First-principles data

crystal & symmetry & theory & remark & result \\
\hline
Rh5Zn6Ga intermetallic & Immm & DFT (r2SCAN) & - & reflectance (450 nm) 52 %; reflectance (550 nm) 58 %; reflectance (633 nm) 60 %; reflectance (650 nm) 60 % \\
Mg3TiAu4 intermetallic & Pmmm & DFT (r2SCAN) & - & states at Fermi level with spin-orbit coupling 0.39 per eV per atom \\
ErFe2Ge2 & I4/mmm & DFT (r2SCAN) & - & volume 16.4 Å³ per atom \\
Chevrel phase LiMo6Se8 & R-3 & DFT (r2SCAN) & - & interband ε2 (3 eV) 12; interband ε2 (5 eV) 13 \\
Sc2MgIn3 intermetallic & Cmmm & DFT (r2SCAN) & - & elastic constant (C44) 49.0 GPa; elastic constant (C55) 58.4 GPa; elastic constant (C66) 42.5 GPa \\
GdLuS3 (gadolinium lutetium sulfide) & Cmcm & DFT (r2SCAN) & - & energy of formation -2.34 eV per atom \\
C7H7ClCuNO2 & P21/c & r2SCAN+rVV10 & - & energy of formation -0.34 eV per atom \\
Sc4AuSnO (scandium gold tin oxide) & Cmcm & DFT (r2SCAN) & - & interband ε2 (0.5 eV) 24; interband ε2 (0.75 eV) 39; interband ε2 (1 eV) 37; interband ε2 (1.25 eV) 26; interband ε2 (1.5 eV) 19; interband ε2 (2 eV) 17 \\
FrLa(CO3)2 & C2/c & DFT (r2SCAN) & - & hole mass (at 13° from the normal to the ab plane) 2.4 m_e; hole mass (at 13° from a) 12 m_e; hole mass (along b) 16 m_e \\
MnFe6Ge6 (manganese iron germanide) & P6/mmm & DFT (r2SCAN) & - & site moments (Mn) 3.96 μB; site moments (Fe) 2.38 μB \\
KTaOBr4 & C2 & r2SCAN+rVV10 & - & electrons per atom (filled shells, Br 4p) 5.4; band centre from the valence band top (filled shells, Br 4p) -1.36 eV \\
Er2GeCl2 & P-3m1 & r2SCAN+rVV10 & 4f levels left out & energy above hull 0.0 meV/atom; density 6.27 g/cm³ \\